Simulation summary

With LAK on r²SCAN geometries, we obtain for a Ga atom (bonded to 4 O; 3.51 Å from the defect) at interstitial H (charge -1; as H on metal; nearest metals Ga at 1.6 Å, Zn at 2.4 Å, Zn at 2.4 Å, Zn at 2.8 Å and In at 3.0 Å) in InGaZnO<sub>4</sub> (amorphous, low density, 5.24 g/cm³) (remark: such values missed their lab check; a learned potential made the glass; usually not the lowest form at this charge) a quadrupole coupling C_Q of ⁷¹Ga of 23.2 MHz.